Simulation summary

formula & space group & functional & remark & E$_{f}$ [eV/atom] & expt. \\
\hline
As$_{2}$MgS$_{6}$Ti & R3, rhombohedral & AM05 & doubtful: it includes the strain energy of another functional's geometry & -0.6 & - \\
Co$_{7}$Cu & P4/mmm, tetragonal & DFT-PBE & - & 0.1 & - \\
Hf2SnSiO8 & I-4m2 & MACE-MPA-0+D3(BJ) (machine-learned potential) & - & -3.0 & - \\
Co$_{3}$Ni$_{2}$Pt$_{3}$ & R3m, rhombohedral & MACE-MPA-0 (machine-learned potential) & - & 0.0 & - \\
AgAu$_{2}$Sn$_{2}$ & P3m1, trigonal & DFT-PBEsol & - & -0.1 & - \\
zincblende GeSi & F$\bar{4}$3m, cubic & PET-OMat-S (machine-learned potential) & - & 0.0 & - \\
NbO$_{6}$Sr$_{2}$Ti & P4/mmm, tetragonal & LAK & doubtful: it includes the strain energy of another functional's geometry & -3.3 & - \\
CaF2-type NiSi$_{2}$ & - & SevenNet-l3i5 (machine-learned potential) & - & -0.4 & formation enthalpy = -86.5 kJ/mol, or -0.299 eV/atom (298 K) \\
Li3Al2Bi2 & C2/m & DFT-PBEsol & - & -0.2 & - \\
rocksalt CHf & Fm$\bar{3}$m, cubic & PET-OMat-S (machine-learned potential) & - & -1.0 & formation enthalpy = -55 kcal/mol (cubic face-centered) \\
Si$_{4}$Ti$_{3}$Zr & Pm, monoclinic & PBE+rVV10L & doubtful: it includes the strain energy of another functional's geometry & -0.8 & - \\
C1b MnNiSb & - & DFT (LDA) & - & -0.1 & - \\